Relaxed structures from a DFT study of these cases:
- (cyclopentadienyl)tris(dimethylamido)zirconium adsorbed on a full inhibitor layer of butanethiol (bound by BuSH → C4H9S* + ½ H2; 6.1 per nm²) on bare W(110)
- the reaction ZrCp(NMe2)3 → C11H22N3Zr* + H* (by C-H scission; ZrCp(NMe2)3 = (cyclopentadienyl)tris(dimethylamido)zirconium) at a full inhibitor layer of butanethiol (bound by BuSH → C4H9S* + ½ H2; 6.1 per nm²) on bare W(110)
- the reaction [C4H9S]* + ZrCp(NMe2)3 → NMe2* + [C4H9S]Zr(C5H5)(NMe2)2 (ZrCp(NMe2)3 = (cyclopentadienyl)tris(dimethylamido)zirconium) at a full inhibitor layer of butanethiol (bound by BuSH → C4H9S* + ½ H2; 6.1 per nm²) on bare W(110)
- the reaction ZrCp(NMe2)3 → Zr(C5H5)(NMe2)2* + NMe2* (ZrCp(NMe2)3 = (cyclopentadienyl)tris(dimethylamido)zirconium) at a full inhibitor layer of butanethiol (bound by BuSH → C4H9S* + ½ H2; 6.1 per nm²) on bare W(110)
- (cyclopentadienyl)tris(dimethylamido)zirconium adsorbed on a full inhibitor layer of butanethiol (bound by BuSH → C4H9S* + ½ H2; 6.1 per nm²), less one molecule per cell, on bare W(110)
- the reaction ZrCp(NMe2)3 → C11H22N3Zr* + H* (by C-H scission; ZrCp(NMe2)3 = (cyclopentadienyl)tris(dimethylamido)zirconium) at a full inhibitor layer of butanethiol (bound by BuSH → C4H9S* + ½ H2; 6.1 per nm²), less one molecule per cell, on bare W(110)
- the reaction ZrCp(NMe2)3 → Zr(C5H5)(NMe2)2* + NMe2* (ZrCp(NMe2)3 = (cyclopentadienyl)tris(dimethylamido)zirconium) at a full inhibitor layer of butanethiol (bound by BuSH → C4H9S* + ½ H2; 6.1 per nm²), less one molecule per cell, on bare W(110)
- the reaction [C4H9S]* + ZrCp(NMe2)3 → NMe2* + [C4H9S]Zr(C5H5)(NMe2)2 (ZrCp(NMe2)3 = (cyclopentadienyl)tris(dimethylamido)zirconium) at a full inhibitor layer of butanethiol (bound by BuSH → C4H9S* + ½ H2; 6.1 per nm²), less one molecule per cell, on bare W(110)

They can include metastable forms and reference structures, such as a clean host or a free molecule. Learned potentials proposed many of the starting structures, and made any amorphous part.

A slab (C47H104N3S9W84Zr), relaxed in r2SCAN+rVV10 with the first 42 atoms held:
248
Lattice="12.9382 0 0 -5.9863 11.47 0 0 0 35" pbc="T T F"
W 3.862 0.273 6
W 11.586 0.819 6
W 6.373 1.365 6
W 1.159 1.912 6
W 8.883 2.458 6
W 3.669 3.004 6
W -1.545 3.55 6
W 6.179 4.096 6
W 0.965 4.643 6
W 8.69 5.189 6
W 3.476 5.735 6
W -1.738 6.281 6
W 5.986 6.827 6
W 0.772 7.374 6
W 8.497 7.92 6
W 3.283 8.466 6
W -1.931 9.012 6
W 5.793 9.558 6
W 0.579 10.104 6
W -4.635 10.651 6
W 3.09 11.197 6
W 0 0 8.235
W 7.724 0.546 8.235
W 2.51 1.092 8.235
W 10.235 1.639 8.235
W 5.021 2.185 8.235
W -0.193 2.731 8.235
W 7.531 3.277 8.235
W 2.317 3.823 8.235
W 10.042 4.37 8.235
W 4.828 4.916 8.235
W -0.386 5.462 8.235
W 7.338 6.008 8.235
W 2.124 6.554 8.235
W -3.09 7.101 8.235
W 4.635 7.647 8.235
W -0.579 8.193 8.235
W 7.145 8.739 8.235
W 1.931 9.285 8.235
W -3.283 9.832 8.235
W 4.441 10.378 8.235
W -0.772 10.924 8.235
W 3.858 0.275 10.45
W 8.877 2.466 10.448
W 3.684 2.997 10.444
W -4.623 10.651 10.445
W 11.589 0.819 10.483
W 6.383 1.353 10.453
W 1.164 1.912 10.496
W -1.544 3.557 10.5
W 6.17 4.102 10.458
W 0.971 4.639 10.492
W 8.692 5.185 10.458
W 3.471 5.739 10.505
W -1.75 6.287 10.453
W 5.988 6.83 10.477
W 0.752 7.362 10.484
W 8.489 7.92 10.455
W 3.276 8.449 10.473
W -1.924 9.01 10.452
W 5.793 9.562 10.494
W 0.578 10.098 10.465
W 3.104 11.205 10.49
W 7.713 0.551 12.619
W 2.517 1.096 12.624
W 5.019 2.166 12.635
W -0.205 2.708 12.612
W 7.523 3.267 12.63
W 10.036 4.368 12.628
W 4.851 4.899 12.627
W -3.098 7.096 12.624
W -0.592 8.203 12.633
W 7.159 8.744 12.613
W -3.276 9.821 12.631
W 4.391 10.291 12.627
W -0.788 10.924 12.644
W 2.348 3.784 12.743
W 7.339 5.994 12.658
W 2.118 6.605 12.677
W 1.887 9.29 12.666
W 10.196 1.639 12.767
W -0.427 5.478 12.777
W 4.637 7.612 12.797
W -5.961 11.432 12.758
S 11.247 0.238 14.434
S 9.054 3.06 14.525
S 4.236 3.432 14.547
S 0.666 4.106 14.456
S -1.561 6.878 14.521
S 6.587 7.36 14.533
S 0.799 10.633 14.485
S -4.146 11.093 14.515
S 3.338 6.805 14.755
H 6.923 1.237 15.728
H 2.494 8.904 15.698
H 3.686 0.556 15.752
H 6.212 3.993 15.795
H 9.118 5.12 15.788
H 8.482 8.119 15.817
H -1.379 8.925 15.79
H 8.381 0.241 15.947
H 10.642 4.225 15.946
H 0.093 7.943 15.936
C 7.287 0.23 15.951
C 2.619 0.49 15.985
H 2.209 1.503 16.002
C 5.15 4.116 16.031
C 9.552 4.136 15.986
C -1 7.916 15.981
C 7.406 8.143 16.013
C 3.231 8.164 16.017
H 4.215 8.642 15.999
H 7.081 9.187 16.022
C 11.665 0.867 16.132
H -0.191 1 16.105
H 4.912 5.181 16.061
H 11.195 1.851 16.173
C 1.06 4.701 16.181
H 2.147 4.792 16.185
H 0.634 5.705 16.214
H 0.971 2.827 17.239
H 7.364 6.365 17.216
H -2.623 7.309 17.245
H -3.201 10.19 17.188
H 5.707 10.467 17.199
C 0.73 11.136 17.236
H -0.366 11.151 17.184
H 4.16 11.289 17.242
H 5.069 2.356 17.264
H 3.621 3.335 17.319
C 4.717 3.394 17.291
H 7.966 3.449 17.255
C 9.059 3.518 17.281
H -0.533 3.731 17.265
C 0.557 3.839 17.316
C -1.527 7.33 17.275
H 5.907 7.329 17.313
C 7.002 7.4 17.27
H 1.012 10.081 17.329
C -3.654 11.187 17.258
C 5.242 11.456 17.28
H 9.418 2.485 17.359
H -1.213 6.282 17.364
C 2.93 7.571 17.385
H -4.734 11.018 17.351
H 3.479 6.627 17.499
H 1.868 7.305 17.451
H 3.918 0.592 18.422
H 6.864 1.473 18.401
H -1.381 9.15 18.414
H 2.806 9.46 18.425
C 2.838 0.433 18.507
C 7.187 0.429 18.472
H 8.283 0.461 18.476
H 2.397 1.436 18.548
H 6.294 4.18 18.534
C 9.498 4.3 18.517
H 10.59 4.401 18.509
H 9.109 5.323 18.458
C -1.057 8.107 18.501
H 0.038 8.137 18.511
C 7.51 8.062 18.546
H 8.603 8.131 18.515
C 3.306 8.492 18.539
H 4.38 8.705 18.483
C 11.613 0.642 18.606
H -0.24 0.792 18.625
H 11.177 1.647 18.64
C 5.203 4.081 18.564
H 4.817 5.108 18.584
H 7.152 9.098 18.582
C 0.956 4.458 18.657
H 2.047 4.566 18.688
H 0.558 5.478 18.711
H 5.187 2.329 19.848
C 4.78 3.344 19.829
C 9.056 3.644 19.819
H 7.416 6.28 19.775
C 7.064 7.316 19.794
H -2.66 7.478 19.82
C -1.568 7.512 19.806
H -3.007 10.153 19.783
C -3.461 11.148 19.792
H -0.389 11.251 19.806
C 0.703 11.285 19.775
C 5.196 11.328 19.837
H 0.895 2.645 19.855
H 9.462 2.633 19.908
H 3.691 3.256 19.883
H -0.608 3.565 19.874
H 7.966 3.56 19.874
C 0.482 3.657 19.863
H -1.212 6.485 19.941
H 5.971 7.283 19.852
C 2.97 7.889 19.896
H 1.064 10.259 19.887
H 5.66 10.338 19.864
H -4.54 11.011 19.918
H 4.112 11.182 19.858
H 3.437 6.905 20.009
H 1.891 7.746 20.011
H 7.029 0.387 20.642
H 2.9 0.208 20.671
H 5.117 3.857 20.731
H 9.391 4.216 20.689
H 7.438 7.775 20.713
H -1.244 8.095 20.671
H 3.311 8.523 20.718
H 11.467 0.382 20.752
H 0.787 4.133 20.798
H -3.797 8.851 21.736
H 7.159 5.181 21.853
H -3.309 6.42 21.872
H 4.876 6.593 21.889
H 5.64 8.853 22.172
C 6.476 5.263 22.685
C 5.277 6.012 22.706
C -3.902 8.862 22.832
H 5.653 10.504 22.792
C -3.362 6.545 22.966
H 4.214 9.494 23.01
C 5.316 9.48 23.008
H -4.629 9.63 23.099
H -2.924 9.162 23.239
H -2.346 6.795 23.309
N 8.628 7.569 23.347
H 9.312 5.579 23.402
C 6.63 4.652 23.949
C 4.689 5.863 23.984
H 7.449 4.017 24.256
H 3.768 6.32 24.313
N 5.867 9.007 24.26
Zr 6.865 7.207 24.359
C 5.528 5.026 24.754
H 5.845 10.898 25.194
C 5.49 9.87 25.358
H 4.397 9.924 25.481
H 5.36 4.721 25.775
H -3.404 7.297 26.012
N 7.47 7.141 26.326
H 5.924 9.512 26.292
C 8.828 7.115 26.824
H 5.488 6.962 27.013
H 9.076 6.147 27.287
C 6.516 6.909 27.387
H -3.953 7.887 27.592
H 6.65 5.924 27.863
H 6.61 7.668 28.178

A slab (C47H104N3S9W84Zr), relaxed in r2SCAN+rVV10 with the first 42 atoms held:
248
Lattice="12.9382 0 0 -5.9863 11.47 0 0 0 35" pbc="T T F"
W 3.862 0.273 6
W 11.586 0.819 6
W 6.373 1.365 6
W 1.159 1.912 6
W 8.883 2.458 6
W 3.669 3.004 6
W -1.545 3.55 6
W 6.179 4.096 6
W 0.965 4.643 6
W 8.69 5.189 6
W 3.476 5.735 6
W -1.738 6.281 6
W 5.986 6.827 6
W 0.772 7.374 6
W 8.497 7.92 6
W 3.283 8.466 6
W -1.931 9.012 6
W 5.793 9.558 6
W 0.579 10.104 6
W -4.635 10.651 6
W 3.09 11.197 6
W 0 0 8.235
W 7.724 0.546 8.235
W 2.51 1.092 8.235
W 10.235 1.639 8.235
W 5.021 2.185 8.235
W -0.193 2.731 8.235
W 7.531 3.277 8.235
W 2.317 3.823 8.235
W 10.042 4.37 8.235
W 4.828 4.916 8.235
W -0.386 5.462 8.235
W 7.338 6.008 8.235
W 2.124 6.554 8.235
W -3.09 7.101 8.235
W 4.635 7.647 8.235
W -0.579 8.193 8.235
W 7.145 8.739 8.235
W 1.931 9.285 8.235
W -3.283 9.832 8.235
W 4.441 10.378 8.235
W -0.772 10.924 8.235
W 8.878 2.466 10.449
W 3.684 2.997 10.444
W -4.624 10.651 10.447
W 3.858 0.275 10.45
W 11.588 0.82 10.485
W 6.383 1.353 10.452
W 1.165 1.912 10.495
W -1.545 3.557 10.499
W 6.17 4.102 10.458
W 0.972 4.638 10.491
W 8.691 5.185 10.458
W 3.471 5.739 10.505
W -1.751 6.287 10.452
W 5.988 6.83 10.477
W 0.752 7.361 10.484
W 8.488 7.92 10.455
W 3.276 8.449 10.474
W -1.925 9.01 10.452
W 5.792 9.563 10.495
W 0.578 10.098 10.465
W 3.104 11.205 10.49
W 7.714 0.552 12.617
W 2.518 1.097 12.622
W 5.019 2.166 12.637
W -0.203 2.709 12.613
W 7.523 3.267 12.631
W 10.037 4.368 12.628
W 4.85 4.899 12.625
W -3.099 7.096 12.623
W -0.593 8.201 12.632
W 7.16 8.743 12.615
W -3.276 9.821 12.632
W 4.392 10.292 12.63
W -0.788 10.924 12.645
W 2.347 3.783 12.741
W 7.337 5.995 12.658
W 2.116 6.604 12.677
W 1.886 9.29 12.666
W 10.197 1.637 12.769
W -0.427 5.477 12.778
W 4.637 7.614 12.797
W -5.963 11.433 12.762
S 11.247 0.239 14.44
S 9.055 3.07 14.527
S 4.239 3.433 14.55
S 0.668 4.107 14.456
S -1.567 6.869 14.521
S 6.595 7.362 14.539
S 0.805 10.642 14.484
S -4.147 11.096 14.516
S 3.337 6.806 14.752
H 3.678 0.599 15.733
H 6.954 1.253 15.718
H 2.477 8.898 15.695
H 6.225 4.018 15.772
H 9.083 5.129 15.791
H -1.377 8.929 15.769
C 7.296 0.239 15.948
H 0.101 7.955 15.904
H 8.499 8.054 15.852
H 8.39 0.229 15.955
C 2.614 0.517 15.973
H 2.188 1.525 15.983
C 5.165 4.13 16.019
C 9.534 4.152 15.99
H 10.621 4.259 15.952
H 4.916 5.193 16.049
C -0.991 7.924 15.962
C 7.421 8.122 16.032
C 3.215 8.16 16.015
H 4.197 8.644 16.01
H 7.139 9.178 16.032
C 11.658 0.856 16.146
H -0.2 1.005 16.118
H 11.173 1.832 16.198
C 1.064 4.691 16.182
H 2.153 4.758 16.194
H 0.66 5.703 16.212
H 0.92 2.818 17.236
H 7.272 6.347 17.23
H -3.163 10.234 17.193
H 5.727 10.443 17.192
H -0.379 11.211 17.174
C 0.716 11.161 17.229
H 5.129 2.38 17.269
H 3.661 3.33 17.326
C 4.755 3.411 17.289
H 7.958 3.425 17.251
C 9.049 3.529 17.286
H -0.556 3.766 17.267
C 0.536 3.841 17.315
H -2.594 7.317 17.253
C -1.497 7.345 17.268
H 5.869 7.387 17.312
C 6.966 7.4 17.284
H 0.963 10.097 17.318
C -3.639 11.222 17.254
H 4.172 11.25 17.257
C 5.253 11.427 17.288
H 9.44 2.508 17.375
H -1.175 6.3 17.36
H 1.847 7.264 17.418
C 2.903 7.555 17.374
H -4.714 11.027 17.35
H 3.47 6.623 17.496
H 3.912 0.685 18.402
H 6.907 1.487 18.403
H -1.355 9.174 18.391
H 2.709 9.434 18.419
C 7.193 0.432 18.471
H 8.29 0.426 18.48
C 2.838 0.491 18.494
H 2.365 1.48 18.533
C 5.239 4.123 18.549
H 6.327 4.241 18.506
C 9.453 4.334 18.519
H 10.54 4.478 18.514
H 9.023 5.34 18.455
C -1.017 8.135 18.48
H 0.078 8.18 18.471
C 3.231 8.478 18.539
H 4.3 8.719 18.51
C 11.629 0.602 18.619
H -0.224 0.758 18.632
H 4.835 5.143 18.556
C 7.489 8.029 18.571
H 8.585 8.017 18.568
H 7.207 9.088 18.595
H 11.188 1.604 18.666
C 0.958 4.447 18.655
H 2.052 4.519 18.684
H 0.594 5.48 18.708
C 4.841 3.4 19.829
C 9.032 3.667 19.823
H 7.239 6.267 19.813
C 6.957 7.324 19.812
H 5.863 7.366 19.837
H -2.591 7.491 19.821
C -1.5 7.542 19.795
H -2.939 10.222 19.77
C -3.428 11.2 19.782
H -0.411 11.301 19.792
C 0.682 11.301 19.769
C 5.225 11.273 19.846
H 5.267 2.393 19.863
H 0.839 2.641 19.859
H 9.476 2.671 19.917
H 3.755 3.295 19.897
H 7.947 3.543 19.876
H -0.632 3.611 19.878
C 0.46 3.666 19.864
H -1.126 6.523 19.934
C 2.877 7.859 19.885
H 1.009 10.263 19.88
H 5.686 10.282 19.858
H -4.5 11.024 19.914
H 4.141 11.13 19.876
H 3.385 6.898 20.015
H 1.803 7.668 19.963
H 7.02 0.389 20.639
H 2.919 0.273 20.659
H 5.179 3.935 20.719
H 9.345 4.254 20.691
H 7.327 7.769 20.739
H -1.176 8.137 20.652
H 3.163 8.51 20.713
H 11.506 0.317 20.764
H 0.784 4.135 20.796
H -3.775 8.836 21.5
H -3.267 6.437 21.843
H 4.864 6.459 21.937
H 7.194 5.147 22.066
H 4.475 10.034 22.374
C -3.873 8.946 22.59
C 5.298 6.029 22.828
H -4.609 9.731 22.774
C 6.525 5.333 22.894
C -3.311 6.657 22.921
H 3.984 8.407 22.862
H -2.899 9.299 22.965
H -2.294 6.945 23.229
N 8.674 7.701 23.22
C 4.405 9.342 23.227
H 9.378 5.731 23.444
H 6.384 11.113 23.555
N 5.692 9.128 23.843
H 3.687 9.784 23.937
C 4.748 6.073 24.133
C 6.741 4.959 24.24
Zr 6.894 7.492 24.248
H 3.819 6.546 24.415
C 6.215 10.382 24.361
H 7.596 4.421 24.625
H 7.166 10.229 24.879
C 5.639 5.413 25.006
H 5.519 10.842 25.078
H -3.354 7.646 25.95
H 5.513 5.286 26.071
N 7.517 7.846 26.188
C 8.846 7.755 26.745
H 5.515 8.1 26.777
C 6.515 8.019 27.216
H -3.838 8.658 27.323
H 8.95 6.9 27.431
H 6.69 8.936 27.799
H 6.499 7.18 27.931

A slab (C43H95N3S8W84Zr), relaxed in r2SCAN+rVV10 with the first 42 atoms held:
234
Lattice="12.9382 0 0 -5.9863 11.47 0 0 0 35" pbc="T T F"
W 3.862 0.273 6
W 11.586 0.819 6
W 6.373 1.365 6
W 1.159 1.912 6
W 8.883 2.458 6
W 3.669 3.004 6
W -1.545 3.55 6
W 6.179 4.096 6
W 0.965 4.643 6
W 8.69 5.189 6
W 3.476 5.735 6
W -1.738 6.281 6
W 5.986 6.827 6
W 0.772 7.374 6
W 8.497 7.92 6
W 3.283 8.466 6
W -1.931 9.012 6
W 5.793 9.558 6
W 0.579 10.104 6
W -4.635 10.651 6
W 3.09 11.197 6
W 0 0 8.235
W 7.724 0.546 8.235
W 2.51 1.092 8.235
W 10.235 1.639 8.235
W 5.021 2.185 8.235
W -0.193 2.731 8.235
W 7.531 3.277 8.235
W 2.317 3.823 8.235
W 10.042 4.37 8.235
W 4.828 4.916 8.235
W -0.386 5.462 8.235
W 7.338 6.008 8.235
W 2.124 6.554 8.235
W -3.09 7.101 8.235
W 4.635 7.647 8.235
W -0.579 8.193 8.235
W 7.145 8.739 8.235
W 1.931 9.285 8.235
W -3.283 9.832 8.235
W 4.441 10.378 8.235
W -0.772 10.924 8.235
W 3.857 0.274 10.454
W 11.583 0.815 10.485
W 6.376 1.357 10.459
W 1.168 1.913 10.489
W 8.882 2.465 10.464
W 3.682 3.002 10.457
W -1.548 3.558 10.488
W 6.171 4.101 10.46
W 0.957 4.629 10.48
W 8.693 5.186 10.454
W 3.465 5.727 10.496
W -1.745 6.292 10.456
W 5.982 6.825 10.466
W 0.77 7.361 10.496
W 8.487 7.919 10.459
W 3.279 8.459 10.452
W -1.923 9.006 10.46
W 5.8 9.566 10.486
W 0.579 10.099 10.465
W -4.629 10.653 10.465
W 3.093 11.206 10.485
W 7.71 0.553 12.617
W 2.514 1.082 12.623
W 5.018 2.169 12.644
W -0.226 2.676 12.603
W 7.514 3.269 12.644
W 10.033 4.369 12.623
W 4.826 4.928 12.648
W 7.337 5.995 12.647
W 2.164 6.619 12.615
W -3.102 7.09 12.643
W -0.568 8.195 12.649
W 7.157 8.73 12.619
W -3.282 9.81 12.643
W 4.413 10.332 12.622
W -0.786 10.915 12.645
W 4.632 7.627 12.687
W 1.914 9.273 12.686
W 10.208 1.629 12.769
W 2.338 3.802 12.771
W -0.412 5.47 12.768
W 6.955 11.442 12.771
S 0.578 4.005 14.41
S 11.171 0.143 14.507
S 9.058 3.151 14.543
S 4.118 3.459 14.521
S -1.551 6.885 14.525
S 6.374 7.264 14.491
S 0.782 10.647 14.485
S -4.111 11.111 14.545
H 6.6 1.238 15.709
H 8.269 8.098 15.715
H 3.815 0.404 15.762
H 5.847 4.563 15.8
H 8.834 5.21 15.783
H -1.406 8.945 15.777
H 4.582 8.977 15.77
H 3.102 9.866 15.805
C 7.145 0.316 15.932
H 8.215 0.535 15.902
C 7.199 8.128 15.945
H 6.874 9.17 15.925
C 2.746 0.464 15.99
H 2.453 1.517 15.984
C 9.361 4.28 16.013
C 4.782 4.407 16
H 10.434 4.489 16.041
H 4.276 5.375 15.983
C -1.046 7.935 15.997
H 0.048 7.945 16
C 0.591 4.064 16.258
C 4.053 9.752 16.333
C 4.832 11.044 16.266
H 0.37 1.943 16.531
H -1.141 2.817 16.504
H 1.646 4.12 16.54
H 0.105 5.007 16.518
H 10.29 0.414 16.727
H 5.819 10.966 16.732
C -0.109 2.868 16.871
H 3.543 7.212 17.114
H 5.044 2.662 17.22
H 7.783 3.422 17.182
H 7.236 6.409 17.227
H -2.728 7.346 17.194
C 6.847 7.434 17.245
H -3.292 10.185 17.233
H -0.349 10.969 17.219
C 0.734 11.14 17.234
H 9.319 2.6 17.343
C 4.532 3.631 17.276
C 8.864 3.596 17.27
H 5.76 7.339 17.329
C -1.634 7.373 17.275
H 2.036 8.08 17.315
H 1.193 10.149 17.319
C -3.621 11.232 17.279
H 3.464 3.397 17.364
H -1.319 6.33 17.405
H -4.715 11.195 17.364
C 3.034 7.946 17.744
C 3.802 9.263 17.756
H 4.756 9.134 18.278
H 3.249 10.02 18.325
H 4.034 0.498 18.427
H 8.173 0.724 18.416
H 6.6 1.481 18.393
C -0.095 2.942 18.396
H 8.478 8.234 18.403
H -1.562 9.209 18.395
H 7.033 9.211 18.441
C 2.943 0.442 18.516
C 7.099 0.508 18.45
H 2.596 1.48 18.542
C 4.976 4.385 18.526
C 9.157 4.373 18.549
H 6.045 4.613 18.451
H 8.727 5.378 18.474
C -1.223 8.173 18.507
C 7.386 8.173 18.467
H 10.239 4.522 18.641
H 4.464 5.352 18.567
H -0.129 8.222 18.551
H -0.367 0.821 18.742
H 11.072 1.746 18.746
H 0.944 2.986 18.748
H -0.559 3.884 18.712
H 2.923 7.524 18.744
C -0.816 1.77 19.046
H 7.548 3.488 19.706
H 5.202 2.636 19.8
C 4.692 3.604 19.802
C 8.623 3.667 19.79
H 7.329 6.493 19.847
H -2.865 7.52 19.767
C 6.971 7.525 19.782
C -1.773 7.579 19.796
H -3.067 10.18 19.83
H -0.291 11.051 19.831
C -3.424 11.213 19.815
C 0.775 11.291 19.765
H 9.107 2.695 19.926
H 3.621 3.41 19.902
H 5.881 7.496 19.877
H 1.328 10.351 19.857
H -4.51 11.184 19.942
H -1.396 6.565 19.957
H -0.78 1.824 20.136
H 0.862 5.416 20.168
H 1.103 8.065 20.434
H 7.017 0.443 20.626
H 7.369 8.07 20.641
H 2.987 0.254 20.682
H 5.012 4.156 20.689
H 8.795 4.251 20.695
H -1.497 8.169 20.674
H -1.631 4.228 20.832
C 1.471 5.926 20.9
C 1.6 7.324 21.042
H -0.191 3.723 21.734
C -1.205 4.113 21.841
H -3.073 6.02 21.804
C 2.262 5.313 21.899
H 0.468 9.585 21.998
H 2.369 4.252 22.07
C 2.48 7.58 22.12
H 11.133 3.343 22.351
H 2.771 8.555 22.485
N -1.212 5.357 22.575
H -1.129 10.078 22.568
C 2.89 6.336 22.652
C -2.569 5.832 22.764
C -0.153 9.678 22.886
Zr 0.401 6.495 23.181
H 9.762 5.096 23.312
H -2.581 6.767 23.329
H 3.552 6.188 23.492
H 0.302 10.437 23.541
N -0.297 8.41 23.562
H -2.109 8.933 24.534
C -1.093 8.578 24.768
H -0.429 3.982 24.972
N 0.72 5.726 25.07
H -1.183 7.636 25.314
H -0.642 9.318 25.446
H 1.969 7.362 25.499
C 0.286 4.469 25.636
H 1.128 3.778 25.804
C 1.657 6.407 25.936
H 2.566 5.811 26.123
H -0.202 4.617 26.612
H 1.21 6.632 26.916

A slab (C43H95N3S8W84Zr), relaxed in r2SCAN+rVV10 with the first 42 atoms held:
234
Lattice="12.9382 0 0 -5.9863 11.47 0 0 0 35" pbc="T T F"
W 3.862 0.273 6
W 11.586 0.819 6
W 6.373 1.365 6
W 1.159 1.912 6
W 8.883 2.458 6
W 3.669 3.004 6
W -1.545 3.55 6
W 6.179 4.096 6
W 0.965 4.643 6
W 8.69 5.189 6
W 3.476 5.735 6
W -1.738 6.281 6
W 5.986 6.827 6
W 0.772 7.374 6
W 8.497 7.92 6
W 3.283 8.466 6
W -1.931 9.012 6
W 5.793 9.558 6
W 0.579 10.104 6
W -4.635 10.651 6
W 3.09 11.197 6
W 0 0 8.235
W 7.724 0.546 8.235
W 2.51 1.092 8.235
W 10.235 1.639 8.235
W 5.021 2.185 8.235
W -0.193 2.731 8.235
W 7.531 3.277 8.235
W 2.317 3.823 8.235
W 10.042 4.37 8.235
W 4.828 4.916 8.235
W -0.386 5.462 8.235
W 7.338 6.008 8.235
W 2.124 6.554 8.235
W -3.09 7.101 8.235
W 4.635 7.647 8.235
W -0.579 8.193 8.235
W 7.145 8.739 8.235
W 1.931 9.285 8.235
W -3.283 9.832 8.235
W 4.441 10.378 8.235
W -0.772 10.924 8.235
W 3.858 0.274 10.455
W 11.584 0.815 10.486
W 6.377 1.357 10.458
W 1.168 1.913 10.489
W 8.882 2.466 10.464
W 3.683 3.003 10.457
W -1.547 3.559 10.488
W 6.171 4.102 10.46
W 0.957 4.63 10.481
W 8.692 5.187 10.455
W 3.465 5.727 10.497
W -1.745 6.293 10.457
W 5.982 6.826 10.466
W 0.771 7.361 10.497
W 8.487 7.92 10.458
W 3.279 8.459 10.454
W -1.923 9.007 10.46
W 5.8 9.566 10.485
W 0.58 10.1 10.466
W -4.628 10.654 10.464
W 3.094 11.207 10.485
W 7.713 0.554 12.616
W 2.515 1.083 12.623
W 5.02 2.17 12.643
W -0.225 2.679 12.605
W 7.515 3.27 12.644
W 10.033 4.371 12.622
W 4.827 4.929 12.647
W 7.336 5.996 12.649
W 2.164 6.619 12.616
W -3.101 7.092 12.643
W -0.568 8.197 12.648
W 7.157 8.733 12.618
W -3.282 9.813 12.644
W 4.414 10.333 12.624
W -0.784 10.916 12.647
W 4.633 7.627 12.689
W 1.915 9.274 12.688
W 10.208 1.629 12.767
W 2.34 3.801 12.772
W -0.415 5.471 12.77
W 6.955 11.442 12.768
S 0.582 4.011 14.412
S 11.177 0.151 14.504
S 9.061 3.154 14.546
S 4.121 3.458 14.522
S -1.547 6.892 14.526
S 6.384 7.277 14.494
S 0.789 10.656 14.488
S -4.102 11.122 14.55
H 6.611 1.255 15.701
H 8.283 8.11 15.713
H 3.831 0.409 15.76
H 5.853 4.567 15.79
H 8.852 5.225 15.771
H -1.39 8.95 15.779
H 4.598 8.999 15.777
H 3.116 9.886 15.816
C 7.16 0.335 15.926
H 8.229 0.557 15.887
C 7.214 8.141 15.945
H 6.89 9.184 15.924
C 2.763 0.472 15.991
H 2.473 1.526 15.985
C 9.378 4.294 16.003
C 4.788 4.415 15.992
H 10.451 4.5 16.021
H 4.284 5.384 15.971
C -1.034 7.939 15.998
H 0.06 7.944 15.997
C 0.608 4.084 16.261
C 4.07 9.774 16.341
C 4.846 11.067 16.268
H 0.392 1.964 16.547
H -1.121 2.838 16.531
H 1.664 4.144 16.535
H 0.122 5.028 16.518
H 10.305 0.439 16.726
H 5.835 10.992 16.731
C -0.085 2.89 16.887
H 3.564 7.236 17.116
H 5.045 2.674 17.219
H 7.807 3.45 17.191
H 7.253 6.424 17.228
H -2.715 7.354 17.198
C 6.864 7.449 17.246
H -3.276 10.197 17.238
H -0.323 10.992 17.228
C 0.759 11.169 17.235
H 9.341 2.625 17.346
C 4.539 3.646 17.274
C 8.888 3.622 17.27
C -1.621 7.379 17.278
H 5.777 7.355 17.332
H 2.057 8.101 17.334
H 1.224 10.182 17.329
C -3.602 11.244 17.282
H 3.47 3.419 17.368
H -1.308 6.336 17.409
H -4.695 11.211 17.371
C 3.058 7.966 17.753
C 3.825 9.284 17.765
H 4.781 9.157 18.284
H 3.272 10.04 18.337
H 4.058 0.508 18.423
C 7.124 0.553 18.44
H 8.198 0.771 18.402
H 6.623 1.525 18.371
C -0.059 2.97 18.411
H 6.065 4.625 18.437
H 8.497 8.248 18.403
H -1.543 9.218 18.394
H 7.053 9.227 18.441
C 2.968 0.455 18.516
H 2.625 1.495 18.541
C 4.995 4.403 18.518
C 9.195 4.408 18.541
H 8.768 5.413 18.461
C -1.208 8.181 18.509
C 7.405 8.188 18.467
H 10.279 4.553 18.622
H 4.488 5.373 18.558
H -0.113 8.226 18.551
H -0.518 3.914 18.729
H -0.336 0.849 18.76
H 11.106 1.779 18.769
H 0.982 3.01 18.756
H 2.957 7.54 18.753
C -0.78 1.8 19.066
H 7.592 3.541 19.719
H 5.221 2.658 19.797
C 4.716 3.628 19.799
C 8.669 3.714 19.791
H 7.345 6.508 19.846
H -2.85 7.534 19.773
C 6.99 7.54 19.782
C -1.758 7.592 19.801
H -3.042 10.196 19.835
H -0.26 11.102 19.83
C -3.397 11.23 19.818
C 0.803 11.353 19.765
H 9.148 2.741 19.93
H 3.645 3.439 19.908
H 5.901 7.515 19.879
H 1.368 10.423 19.872
H -4.482 11.205 19.948
H -1.382 6.579 19.966
H 0.927 5.56 20.139
H -0.74 1.854 20.155
H 1.119 8.209 20.432
H 7.035 0.522 20.617
H 7.391 8.084 20.641
H 3.018 0.273 20.683
H 5.045 4.182 20.682
H 8.853 4.304 20.69
H -1.479 8.187 20.675
H -1.558 4.282 20.832
C 1.531 6.073 20.874
C 1.633 7.472 21.03
H -0.047 3.814 21.635
C -1.068 4.156 21.812
C 2.341 5.465 21.86
H -3.001 6 21.917
H 2.469 4.404 22.019
H 0.429 9.686 21.976
C 2.516 7.733 22.105
H -1.606 3.346 22.329
H 2.79 8.71 22.478
N -1.087 5.375 22.584
C 2.954 6.492 22.62
H -1.174 10.135 22.564
C -2.452 5.791 22.849
C -0.184 9.763 22.871
Zr 0.471 6.597 23.168
H 9.929 5.012 23.391
H 3.626 6.348 23.452
H -2.477 6.701 23.452
H 0.258 10.536 23.52
N -0.283 8.492 23.551
H -2.104 8.957 24.535
C -1.074 8.64 24.763
H -0.215 4.062 24.988
N 0.837 5.866 25.064
H -1.125 7.7 25.317
H -0.643 9.4 25.432
H 1.994 7.574 25.47
C 0.483 4.59 25.639
H 1.364 3.946 25.793
C 1.743 6.605 25.916
H 2.686 6.064 26.094
H 0.005 4.713 26.624
H 1.294 6.808 26.9
